Q: What does G0W0@r2SCAN give for orthorhombic Li5AlCl8 (space group Cmmm)?
A: The calculated minimum direct band gap (G0W0+SOC) is 8.76 eV and the calculated G0W0+SOC direct–fundamental gap difference is 0.04 eV.

Q: What does r²SCAN give for orthorhombic Sr3As4 (space group Fdd2)?
A: The total magnetic moment per atom is 0.00 μ_B/atom.

Task: estimate the r²SCAN result for orthorhombic Sr3Ni7N4 (space group Immm).
Answer: crystal density 5.49 g/cm3 and Fermi-level density of states 0.36 per eV per atom

Task: estimate the r²SCAN result for In2Bi (space group P63/mmc).
Answer: volume 29.0 Å³ per atom